Simulation summary

Within r2SCAN molecular dynamics, the recoil ejection of Cl from the surface of Si(100)-(2×1), with one OH and one H on each dimer, and every OH on the same side of the row, then modified (OH replaced by Cl: 3.4 per nm²) (kick along the outward normal to the Cl atom, which has 1 Cl-Si bond to the surface and is outermost, 1.18 nm² cell at 0 K) (remark: this method missed its lab check on differences between elements' cohesive energies) is found to have a recoil energy threshold of 4.97 eV and a threshold recoil energy divided by the unrelaxed removal energy of 1.21.